Q: What does DFT (r2SCAN) give for the (106) LaTi₃NbN₅ surface (space group Pmmn)?
A: The work function is 2.9 eV.

Q: What does DFT (r2SCAN) give for the (170) YFeAl₂ surface (space group Cmcm)?
A: The work function is 3.2 eV.

Task: estimate the DFT (r2SCAN) result for the (111) CoGaAl surface (space group Pnma) (non-spin-polarized).
Answer: work function 4.4 eV

Task: estimate the DFT (r2SCAN) result for the (102) surface of WNiPd (space group Pmmn) (no spin).
Answer: work function 5.1 eV